Simulation summary

r2SCANh gives orthorhombic Bi2CsCuS4 in Cmc2_1 a theoretical E_g^dir of 1.28 eV, a mass per unit volume of 5.69 g/cm3 and an energy relative to competing phases of 9 meV atom⁻¹. r²SCAN gives tetragonal Fe2GeO5 in I4_1/amd a magnetic moment of 0.0 Bohr magnetons per atom.